Crystal, Space group, Case, Method, Remark, Result
TiMoSi, "Fmmm, No. 69", -, r2SCAN+SOC, -, formation energy -0.58 eV per atom
Ga₄AlSb₄As, "I4̄m2, No. 119", -, r2SCAN+SOC, -, me* 0.04 mₑ
Cu2CrAlO4, C2/m, -, DFT (r2SCAN), -, formation energy -2.02 eV per atom
NiPtAl₂, "P4/mmm, No. 123", "+1.6% [001] uniaxial strain, lateral dimensions fixed", hybrid DFT (HSE06), -, theoretical VBM–CBM gap 0.00 eV
brannerite-type MnV2O6, C2/m, -, DFT (r2SCAN), without LO-TO splitting, top zone-centre optical mode 842 cm-1
SrInGaSnO₆, "R3, No. 146", -, SOGGA, -, theoretical VBM–CBM gap 1.62 eV
AgBTe₂, "I4̄2d, No. 122", -, optB88-vdW, doubtful: it includes the strain energy of another functional's geometry, formation energy 0.20 eV per atom
Ba₂SrLa₃Ca₆, "I4mm, No. 107", -1.5% equibiaxial strain in (110), HISS, -, V/N 47.3 A^3/atom